Calculated properties

amorphous In-Ga-O with In:Ga = 2:1, Ga atom (neighbours O at 1.83, 1.91 and 1.92 Å; H at 1.53 Å; nearest metal Ga at 3.16 Å; 1.53 Å from the defect) at an O vacancy with one H 4.1 Å away (charge -1; as H on metal; the missing O was bonded to 1 In and 2 Ga; the metals nearest to the vacant site are In at 1.6 Å, In at 1.6 Å, In at 2.9 Å, In at 3.2 Å and Ga at 3.5 Å) by r²SCAN (remark: not checked against measurements; a learned potential made the glass; metals trap two of the electrons, and in HSE06 such forms are almost never as stable as charge +1; without the cell's charged background, about 0.2 eV higher per unit of positive charge; with the core hole its sign may differ) -> initial-state chemical shift of the Ga 1s binding energy from its mean in the defect-free film -0.18 eV, Ga 1s binding energy shift without final-state effects, relative to the same atom in the absence of the defect -0.36 eV
α-In2Se3-type monolayer Al2Se2Te (Se-Al-Se-Al-Te, bottom to top), relative to the polar form with its fourfold metal at the bottom, AbCaB form (both metals sixfold, middle anion centred), own relaxed lattice by DFT-LDA (remark: not checked against measurements; the gap closes away from the polar form, so it's sensitive to the k-mesh) -> relative energy (polar phase set to zero) 136.38 meV per 5-atom cell
the gas-phase addition RuOF4 + H2S → Ru(OH)(SH)F4 by PW6B95-D3(BJ)//ωB97X-D3(BJ) (remark: not checked against measurements; spin-contaminated; a far lower saddle may exist) -> enthalpy of activation at 298 K (triplet pathway, from separated reactants) 78.6 kJ mol⁻¹
B1-phase GaN with Mg occupying 8.33% and Ge occupying 8.33% of cation sites, no applied stress, one SQS realization with cell contents Ga40Mg4Ge4N48 by r²SCAN (remark: not checked against measurements) -> unit-cell parameter a 4.223 Å
aqueous ligand substitution [ReO3(OH)(H2O)] + C6H8O7 → [ReO2(C6H6O7)(OH)(H2O)] + H2O, ligand, in any protonation state: citrate by r²SCAN-D4/SMD//B3LYP-D4 with 12 explicit outer waters (remark: not checked against measurements, and ωB97M-V/SMD's mean absolute error on binding constants is 2.5 log units; a species may have a lower form) -> common logarithm of the reaction equilibrium constant at 25 °C 1.8
β-Si3N4(0001) covered with NH2 (6.0 nm⁻²) and NH (6.0 nm⁻²), band of the symmetric N-H stretch of NH2 bonded to Si (one mode per cell) at the reacting site after the step N-H* + Hf(NEtMe)4 → N-Hf(NEtMe)3* + HNEtMe, cell area 1.5 nm² by GGA-PBEsol (remark: the product may have lower forms) -> mean length of the bonds involved in the stretch 1.024 Å
pristine Mo(110) slab, band of the C-O stretch of O bonded to C and two Mo (the 3rd highest in wavenumber of 3 such; one mode per cell) at the reacting site after the step Ru(dmbd)(CO)3 → Ru(dmbd)(CO)2* + CO* (dmbd = 2,3-dimethylbutadiene), cell area 1.1 nm² by r²SCAN+rVV10 (remark: such values missed their lab check in r2SCAN+rVV10; the product may have lower forms) -> ν̃_harm 1111 cm^-1, vibrational wavenumber in the harmonic approximation with hydrogen exchanged for deuterium 1110 cm^-1
W [Im-3m], (734) surface, unreconstructed (211) vicinal by RPBE on rescaled PBEsol geometries (remark: not checked against measurements) -> workfunction 4.2 eV [lab value: W (Im-3m): work function = 4.5 eV (approximate)]
vapor-phase conversion of RuCl4 to Ru(CH3CH(CH3)O)Cl3 by protonolysis with CH3CH(CH3)OH (byproduct HCl) by CCSD(T)//ωB97X-D3(BJ) (remark: the same calculation in ωB97M-V missed its lab check on activation energies; the saddle lies below the separated products; a ground state's spin is unsure; its basis overbinds saddles with such heavy atoms, so the barrier is probably too low) -> Δ‡H at 298 K (singlet PES, referenced to separated reactants) -6.0 kJ mol⁻¹
zero-bias junction of FE Hf0.5Zr0.5O2(001) (Pca2_1) with Ta-terminated TaN(111) on both sides, 8 cation planes thick, ordered alloy, rock-salt TaN strained to fit the film, abrupt single-domain model, polarization counted from cubic fluorite, with 1 O added for each outermost cation at its top interface, polarized away from the top interface by TASK on r²SCAN+rVV10 geometries (remark: not checked against measurements; an electrode reconstructed in the reference capacitor) -> n-type Schottky barrier shift at the top interface with respect to the stoichiometric case -0.13 eV
bare RuAl(110) surface, C atom (bonded to 3 H and Si; one of 3 alike) of intact adsorbed SiMe3(NMe2), adsorbed at an areal density of 1.00/nm² by PBEsol ΔSCF on r²SCAN+rVV10 geometries (remark: not checked against measurements; the hole is probably overscreened in this small cell; a charge-transfer final state, so the main line may lie higher) -> core-level C 1s binding-energy shift (relative to C bonded to 3 H and Si in gaseous SiMe3(NMe2), after adding the adsorbate-free surface's work function) 0.16 eV
α-cristobalite SiO2(101) with 4.9 single silanols per nm², C atom (in C8H21N2Sn; bonded to 3 C and Sn) of the adsorbed product of the step O-H* + Sn(tBu)(NMe2)3 → O-Sn(tBu)(NMe2)2* + HNMe2, coverage 0.61 per nm² by HSE06 ΔSCF on r²SCAN+rVV10 geometries (remark: not checked against measurements; the product may have lower forms) -> core-level C 1s binding-energy shift (relative to C bonded to 3 C and Sn in gaseous Sn(tBu)(NMe2)3) 0.76 eV
one Ca atom on free-standing monolayer 1T-TiS2 with two S vacancies, one in each face and as close as they can be, at the transition state for passing through by r²SCAN+rVV10 (remark: the highest hop lies on one face, not in the crossing) -> d⊥ from the sheet mid-plane 1.92 Å, Bader partial charge of calcium 1.54 e, shortest Ca–S interatomic distance 2.73 Å, shortest Ca–Ti interatomic distance 3.12 Å, energy cost of deforming the sheet 2.94 eV
a Ga vacancy near the interface of Al2O3 on As-terminated In0.5Ga0.5As(001), 2.4 Å into the In0.5Ga0.5As from interface 1, the upper As-terminated (001) face of In0.5Ga0.5As against Al2O3, at a site bonded to 4 As by r²SCAN (remark: one site in one model; one charge is only metastable; the defect moves or rebonds away from this site; includes a wider rearrangement of the stack; not converged with the cell's size; a lower state of another sort isn't counted; the same calculation in HSE06 missed its lab check) -> thermodynamic charge-state transition energy (+1/0) from the valence band top of In0.5Ga0.5As 0.53 eV
single interstitial Ca atom in a-La2Si2O7, ensemble mean over amorphous models, lowest-energy site in each by HSE06 on r²SCAN geometries (remark: not checked against measurements; a learned potential made the glass; a charge between them is left out, as it didn't stay on the guest) -> trap level Et − Ev (+2/0) 4.75 eV
amorphous In-Zn-O with In:Zn = 2:1, In atom (with a share of the trapped electrons; neighbours O at 2.11, 2.25, 2.31 and 2.43 Å; nearest metal In at 2.78 Å; 1.88 Å from the defect) at an O vacancy (charge 0; the missing O was bonded to 3 In; nearest metals In at 1.9 Å, In at 2.0 Å, In at 2.5 Å, Zn at 3.0 Å and Zn at 3.1 Å) by LAK ΔSCF on r²SCAN geometries (remark: not checked against measurements; a learned potential made the glass) -> In 3d BE shift vs. mean In BE of the defect-free film -0.03 eV
breakdown of Al(CH3)3* into Al(CH3)2* and CH3* on an Ru(0001) surface carrying a preadsorbed F layer of 11.8 atoms per nm², surface cell area 1.02 nm² by optB88-vdW//rev-vdW-DF2 (remark: the same calculation in rev-vdW-DF2 missed its lab check on clean surfaces' barriers; any barrier to entering the layer is left out; no saddle, as the path falls straight to the products; the top lies below the separated reactants or products) -> E_max of the proposed path vs. gas-phase reactant -1.97 eV
amorphous In-Ga-Zn oxide (In:Ga:Zn = 2:1:2), O atom (bonded to 2 In, 1 Ga and 1 Zn; 2.60 Å from the defect) at interstitial H (charge -1; as H on metal; nearest metals Zn at 1.6 Å, Ga at 1.8 Å, In at 2.8 Å, In at 3.1 Å and In at 3.3 Å) by LAK on r²SCAN geometries (remark: such values missed their lab check; a learned potential made the glass; usually not the lowest form at this charge) -> ¹⁷O quadrupole coupling constant (C_Q) -2.73 MHz
[Mn(C5H7O2)(OH)(H2O)3] in water, octahedral, sextet, ligand bound by 2 carbonyl O; ligand, in any protonation state: acetylacetonate by B3LYP-D4/C-PCM with 12 explicit outer waters -> mean Mn–O=C bond length 2.166 Å, mean Mn–O(hydroxido) bond length 2.108 Å, mean bond length ⟨Mn–Ow⟩ 2.287 Å, no. of H-bonds donated to outer H₂O 6, number of hydrogen bonds accepted from outer-sphere water molecules 6
a 4-atom Mn cluster on Si(111), with one CH3 on each top Si atom, unreacted with the surface by rev-vdW-DF2 (remark: the same calculation in r2SCAN+rVV10 missed its lab check; rests on an intact structure that is metastable against reacting with the surface; the program warned about an electronic state; its magnetic state differs between methods) -> energy change on going from the flat-lying to the heaped or upright form 0.00 eV
(Gd, Ta) co-doped TiO2 in the α-PbO2 structure (1 Gd and 1 Ta on Ti sites per 16 f.u.), lowest-energy configuration found, zero stress, space group P1 by HSE06 on r²SCAN+rVV10 geometries (remark: not checked against measurements; the α-PbO2-type cell is partly reconstructed; the α-PbO2-type cell's phonons weren't tested; 4f levels left out) -> theoretical E_gap 4.3 eV
amorphous indium gallium zinc oxide with an atomic ratio of In:Ga:Zn = 2:1:1, O atom (neighbours Ga at 1.84 Å (which has 4 O), Ga at 1.90 Å (4 O), In at 2.14 Å (5 O); 2.1 Å from the defect) at an O vacancy (charge +2; the missing O was bonded to 1 In, 2 Ga and 1 Zn; nearest metals In at 1.9 Å, Ga at 2.2 Å, Zn at 2.2 Å, Ga at 2.3 Å and Zn at 2.9 Å), spectral broadening 1 eV, measured ZnO peak used as the energy calibration standard by r²SCAN with a full core hole (remark: such values missed their lab check; a learned potential made the glass) -> E_onset (O K-edge, σ = 0.25 Mb) 531.78 eV, centroid energy of the O K-edge absorption spectrum between 528 and 548 eV 538.74 eV, O K-edge XAS peak position (1st of 4 peaks) 534.6 eV, energy of the 2nd of 4 peaks in the O K-edge XANES 537.4 eV, O K-edge XAS peak energy E_peak (3rd of 4) 539.1 eV, O K-edge XANES peak energy (peak 4 of 4) 542.6 eV
cluster of 4 manganese atoms on hydroxylated monoclinic HfO2(-111) with 2.3 terminal OH per nm² and 2.3 bridging OH per nm², no reaction with the surface by r²SCAN+rVV10 (remark: this method missed its lab check; rests on an intact structure that is metastable against reacting with the surface) -> energy change on going from the flat-lying to the heaped or upright form 0.09 eV
clean aluminum (111) surface, reaction GeH4 → GeH3* + H* (dissociative adsorption), 1.10 nm² surface cell by RPBE//r²SCAN+rVV10 (remark: not checked against measurements) -> E_ads before reaction (negative = bound) 0.08 eV, energy of reaction, from isolated reactants to product 0.37 eV
the reaction Al(CH2CHCH2)(CH3)2* → Al(CH3)2* + CH2CHCH2* on Al-terminated NiAl(100) by optB88-vdW//rev-vdW-DF2 (remark: the same calculation in rev-vdW-DF2 missed its lab check; no saddle was found on the path; further bonds break past the saddle) -> proposed-path barrier height above the adsorbed initial state 0.16 eV, E_max of the proposed path vs. gas-phase reactant -2.59 eV
InP, substitutional nitrogen on the phosphorus site adjacent to a phosphorus vacancy defect, q = 0, S = 1/2, approximately C1 symmetry by HSE (remark: this charge is never the stable one) -> integrated spin density summed over all In sites 0.59 electrons, integrated spin density summed over all N sites 0.09 electrons, integrated spin density summed over all P sites 0.31 electrons
amorphous indium gallium zinc oxide with an atomic ratio of In:Ga:Zn = 5:1:6, Zn atom (bonded to 5 O; 2.84 Å from the defect) at interstitial H (charge -1; as a hydroxyl; nearest metals Zn at 2.4 Å, Zn at 2.4 Å, Zn at 2.4 Å, Ga at 2.6 Å and In at 2.7 Å) by HSE06 on r²SCAN geometries (remark: such values missed their lab check; a learned potential made the glass; it may ionize in a larger cell; metals trap two of the electrons, and in HSE06 such forms are almost never as stable as charge +1; includes a lasting rearrangement of the glass) -> C_Q(⁶⁷Zn) 20.2 MHz
interstitial F in a stack of amorphous ZrO2 between TiN(001) electrodes with 5.2 more O per nm², 2.4 Å from the electrode's outer plane at interface 1, 8.6×10¹³ per cm² by HSE (remark: one site in one model; only metastable here) -> number of electrons transferred from the defect to the electrode (Bader) -0.43, Bader charge of the F atom -0.76 e
SiH2I2 adsorbed on Ni/Si-terminated NiSi(111) precovered with 1.9 acac per nm², 1.54 nm² cell, acac: acetylacetonate by optB88-vdW//rev-vdW-DF2 (remark: the same calculation in rev-vdW-DF2 missed its lab check on clean surfaces; an adsorbed state may be short-lived; the clean surface's cell may differ in width; it binds differently on the clean surface) -> weakening of adsorption relative to the clean surface (positive if weaker) -0.06 eV
rearranged form of hydroxylated hexagonal La2O3(0001), with OH, recoil ejection of OH from the surface, individual trajectory after a 6.239 eV surface-normal kick toward the vacuum on OH as a whole, linked to the slab by 2 O–La bonds, its O located 0.76 Å below the uppermost atom, 1.20 nm² cell at 0 K by r²SCAN molecular dynamics -> local moment μ(OH) (within atomic spheres, t = 6.49 fs) 0.00 μ_B, local moment μ(OH) (within atomic spheres, t = 13.42 fs) 0.00 μ_B, local moment μ(OH) (within atomic spheres, t = 19.66 fs) 0.00 μ_B, local moment μ(OH) (within atomic spheres, t = 27.79 fs) 0.00 μ_B, local moment μ(OH) (within atomic spheres, t = 36.62 fs) 0.00 μ_B, local moment μ(OH) (within atomic spheres, t = 45.62 fs) 0.00 μ_B
amorphous In-Ga-Zn oxide (In:Ga:Zn = 3:1:1), O atom (bonded to 1 In and 2 Ga; to 2 In and 2 Ga without the defect; 2.99 Å from the defect) at an O vacancy holding two H (charge 0; as two H on metals; the missing O was bonded to 2 In and 1 Ga; nearest metals In at 1.8 Å, Ga at 2.0 Å, In at 2.9 Å, Zn at 3.1 Å and In at 3.3 Å) by r²SCAN (remark: such values missed their lab check; a learned potential made the glass; includes a lasting rearrangement of the glass) -> ¹⁷O quadrupole coupling constant (C_Q) 5.25 MHz, EFG asymmetry parameter η 0.33
4H-SiC [P6_3mc], antisite silicon on the carbon sublattice adjacent to an interstitial fluorine atom, 4H polytype, charge 0, spin 1/2, on the hexagonal site of C, about Cs symmetry, nucleus: C with 4 Si at 1.85 to 1.91 Å, 3.19 Å from the atom with the most spin, mean of 2 alike by r²SCAN on HSE06 geometries (remark: this charge is never the stable one) -> spin-up minus spin-down electron count in the atom's Voronoi cell 0.041 electrons